Formula, Case, Method, Result
[Ga(C2H8N2)(OH)(H2O)3]²⁺ in aqueous solution, "octahedral, singlet, ligand bound by 2 amine N; ligand, in any protonation state: ethylenediamine", ωB97M-V/SMD//B3LYP-D4 with no outer waters, energy of the highest occupied molecular orbital -10.947 eV; lowest unoccupied molecular orbital (LUMO) energy (state may be diffuse) 0.321 eV; continuum solvation free energy ΔG_solv -913.9 kJ/mol; electric dipole moment μ (centre-of-mass origin) 7.63 D
aqueous [Pb(NH3)3(H2O)2]²⁺, "roughly square pyramidal, singlet", ωB97M-V/SMD//B3LYP-D4 with no outer waters, energy of the highest occupied molecular orbital -10.142 eV; lowest unoccupied molecular orbital (LUMO) energy (state may be diffuse) 0.570 eV; continuum solvation free energy ΔG_solv -862.7 kJ/mol; electric dipole moment μ (centre-of-mass origin) 8.91 D
[Cu(C2H6O2)(H2O)5]²⁺ in aqueous solution, "octahedral, doublet, ligand bound by 1 alcohol OH, protonated at alcohol O and coordinated alcohol O; ligand, in any protonation state: ethylene glycol", ωB97M-V/SMD//B3LYP-D4 with no outer waters, energy of the highest occupied molecular orbital -10.742 eV; lowest unoccupied molecular orbital (LUMO) energy (state may be diffuse) -1.034 eV; continuum solvation free energy ΔG_solv -847.0 kJ/mol; electric dipole moment μ (centre-of-mass origin) 2.62 D
[Au(C3H4N2)(H2O)3]³⁺(aq), "square planar, singlet, ligand bound by 1 ring N, protonated at ring N; ligand, in any protonation state: imidazole", ωB97M-V/SMD//B3LYP-D4 with no outer waters, energy of the highest occupied molecular orbital -10.127 eV; lowest unoccupied molecular orbital (LUMO) energy (state may be diffuse) -2.750 eV; continuum solvation free energy ΔG_solv -1886.9 kJ/mol; electric dipole moment μ (centre-of-mass origin) 1.22 D
aqueous [NiCl2(H2O)4], "octahedral, triplet", ωB97M-V/SMD//B3LYP-D4 with no outer waters, energy of the highest occupied molecular orbital -9.389 eV; lowest unoccupied molecular orbital (LUMO) energy (state may be diffuse) 0.582 eV; continuum solvation free energy ΔG_solv -131.3 kJ/mol; electric dipole moment (μ) 9.58 D
aqueous [Mn(C3H4N2)(OH)(H2O)4]⁺, "octahedral, sextet, ligand bound by 1 ring N, protonated at ring N; ligand, in any protonation state: pyrazole", ωB97M-V/SMD//B3LYP-D4 with no outer waters, energy of the highest occupied molecular orbital -8.633 eV; lowest unoccupied molecular orbital (LUMO) energy (state may be diffuse) 0.452 eV; continuum solvation free energy ΔG_solv -310.7 kJ/mol; electric dipole moment μ (centre-of-mass origin) 10.19 D
[NbOCl2(OH)2(H2O)]- in aqueous media, "distorted octahedron, spin multiplicity 1", ωB97M-V/SMD//B3LYP-D4 with no outer waters, energy of the highest occupied molecular orbital -9.891 eV; lowest unoccupied molecular orbital (LUMO) energy (state may be diffuse) 0.626 eV; continuum solvation free energy ΔG_solv -287.4 kJ/mol; electric dipole moment μ (centre-of-mass origin) 10.76 D
[Sn(CH3N5)(OH)(H2O)2]⁺(aq), "distorted seesaw, singlet, ligand bound by 1 ring N, protonated at ring N; ligand, in any protonation state: 5-aminotetrazolate", ωB97M-V/SMD//B3LYP-D4 with no outer waters, energy of the highest occupied molecular orbital -9.573 eV; lowest unoccupied molecular orbital (LUMO) energy (state may be diffuse) 0.623 eV; continuum solvation free energy ΔG_solv -305.2 kJ/mol; electric dipole moment μ (centre-of-mass origin) 8.88 D